Simulation summary

AlIr (space group Pm-3m, no. 221), freestanding 1.48-nm-thick (110)-oriented thin film, 7-monolayer film, J ∥ [001], 300 K by PBEsol + non-self-consistent spin-orbit coupling on rescaled r²SCAN geometries (remark: not checked against measurements) → G$_{ball}$/W 11.0 G₀/nm, area-normalized ballistic conductance 0.578 ×10¹⁵ S/m², conductance per unit cross section relative to bulk in the ballistic limit 1.77, conductivity ratio σ/σ$_{bulk}$ assuming equal, constant relaxation times 1.51
MoP (space group P-6m2, no. 187), freestanding 4.93-nm-thick (0001)-oriented thin film, 31 atomic layers, Mo-terminated on both sides, T = 300 K, transport along [11-20] by DFT (r2SCAN) (remark: not checked against measurements) → G$_{ball}$/W 36.4 G₀/nm, area-normalized ballistic conductance 0.572 ×10¹⁵ S/m², conductance per unit cross section relative to bulk in the ballistic limit 0.954, conductivity ratio σ/σ$_{bulk}$ assuming equal, constant relaxation times 0.779